First-principles data

MnPtTe2 [P-3m1], (10-10) surface, 11.1 Å film by GGA-PBE -> surface energy 0.24 J/m2
AgCu2Sn [Cmcm], (001) surface, 8.8 Å film by r²SCAN -> surface energy 0.86 J/m2
wurtzite aluminum phosphide, (10-10) surface, 16.7 Å film by r²SCAN+D3(BJ) (remark: doubtful: it includes the strain energy of another functional's geometry) -> surface energy 1.06 J/m2
MnFeNi [I4mm], (110) surface, 6.9 Å film by GGA-PBEsol -> surface energy 2.91 J/m2
NbP [I41md], (110) surface, 7.0 Å film by r²SCAN -> surface energy 2.27 J/m2
La2YScO6 [Cm], (010) surface, 7.5 Å film by DFT-LDA -> surface energy 1.05 J/m2
tetragonal tungsten disilicide, (001) surface, 15.6 Å film by r²SCAN (remark: doubtful: it includes the strain energy of another functional's geometry) -> surface energy 2.65 J/m2
RuNiAl2 [P4/mmm], (110) surface, 8.5 Å film by DFT-LDA (remark: doubtful: it includes the strain energy of another functional's geometry) -> surface energy 2.29 J/m2
TiCrC2 [R-3m], (11-20) surface, 5.9 Å film by GGA-PBE (remark: doubtful: it includes the strain energy of another functional's geometry) -> surface energy 2.75 J/m2
CoAg [R-3m], (11-20) surface, 6.7 Å film by GGA-PBEsol -> surface energy 1.43 J/m2
Ga2NAs [R3m], (11-20) surface, 7.1 Å film by GGA-PBEsol -> surface energy 0.28 J/m2
Pb7S6Se [C2/m], (110) surface, 8.3 Å film by DFT-LDA (remark: doubtful: it includes the strain energy of another functional's geometry) -> surface energy 0.48 J/m2
In3GaBi4 [I-42m], (001) surface, 9.8 Å film by r²SCAN+D3(BJ) (remark: doubtful: it includes the strain energy of another functional's geometry) -> surface energy 0.27 J/m2
Ti2NP [R-3m], (11-20) surface, 9.5 Å film by DFT-LDA (remark: doubtful: it includes the strain energy of another functional's geometry) -> surface energy 2.19 J/m2
L12 MnPt3 [Pm-3m], (111) surface, 4.5 Å film by MACE-MPA-0 (machine-learned potential) -> surface energy 1.64 J/m2
tetragonal Ba122 [I4/mmm], (100) surface, 7.9 Å film by MACE-MPA-0 (machine-learned potential) -> surface energy 0.93 J/m2
fluorite-type PtIn2, (111) surface, 3.7 Å film by GGA-PBEsol -> surface energy 0.83 J/m2
MgCuSn [F-43m], (110) surface, 6.5 Å film by DFT-LDA (remark: doubtful: it includes the strain energy of another functional's geometry) -> surface energy 1.07 J/m2
MoIr3 [Pm-3m], (111) surface, 4.4 Å film by GGA-PBE (remark: doubtful: it includes the strain energy of another functional's geometry) -> surface energy 2.36 J/m2
C14 HfAl2 [P63/mmc], (10-10) surface, 4.5 Å film by r²SCAN+D3(BJ) -> surface energy 2.07 J/m2
IrSi2 [Fm-3m], (111) surface, 6.6 Å film by PET-OMat-S (machine-learned potential) -> surface energy 0.95 J/m2
HfTaSi [Fmmm], (110) surface, 6.7 Å film by GGA-PBE -> surface energy 2.44 J/m2
WIrO4 [P21/c], (001) surface, 10.4 Å film by r²SCAN (remark: doubtful: it includes the strain energy of another functional's geometry) -> surface energy 1.15 J/m2
Ag2NiSn [P4/nmm], (100) surface, 8.4 Å film by PET-OMat-S (machine-learned potential) -> surface energy 0.83 J/m2
tin dioxide [P3121], (0001) surface, 8.3 Å film by PET-MAD-S 1.6 (machine-learned potential) -> surface energy 0.57 J/m2
scheelite-type zirconium silicate, (101) surface, 12.9 Å film by rigid-ion Morse (force field) -> surface energy 2.33 J/m2
titanium monosilicide [Cmmm], (010) surface, 4.1 Å film by LDA (VWN) (remark: doubtful: it includes the strain energy of another functional's geometry) -> surface energy 1.40 J/m2
Rh3Si2 [P-3m1], (0001) surface, 15.1 Å film by GGA-PBEsol -> surface energy 1.90 J/m2
WC-type NbN [P-6m2], (11-20) surface, 7.4 Å film by PET-OMat-S (machine-learned potential) -> surface energy 2.73 J/m2
Pb3C2Ge [P3m1], (11-20) surface, 8.0 Å film by PET-OMAD-S (machine-learned potential) -> surface energy 0.60 J/m2
TaNb2C3 [P-3m1], (10-10) surface, 5.4 Å film by r²SCAN+rVV10 (remark: doubtful: it includes the strain energy of another functional's geometry) -> surface energy 3.58 J/m2
VPtNi [Imm2], (010) surface, 9.1 Å film by GGA-PBE -> surface energy 2.72 J/m2